{"formula": "GdBiI6", "sg": "C2", "xc": "r²SCAN+rVV10", "hole effective mass at 16° from the normal to the bc plane [m₀]": 1.2, "effective mass of holes at 16° to the c-axis [m₀]": 1.7, "effective mass of holes in the b direction [m₀]": 2.6}
{"formula": "La2HTe2F", "sg": "P-6m2", "xc": "r2SCAN", "mh (∥ ab) [m₀]": 0.87, "c-axis hole mass mh,c [m₀]": 2.4}
{"formula": "Tl4TiS4", "sg": "P21/c", "xc": "r²SCAN+rVV10", "effective mass of holes in the b direction [m₀]": 2.1, "hole effective mass at 7° from the normal to the bc plane [m₀]": 2.9, "effective mass of holes at 7° to the c-axis [m₀]": 7.3}
{"formula": "NbVO5", "sg": "Pnma", "xc": "r2SCAN", "effective mass of holes in the b direction [m₀]": 1.4, "c-axis hole mass mh,c [m₀]": 2.9, "mh* (∥ a) [m₀]": 18}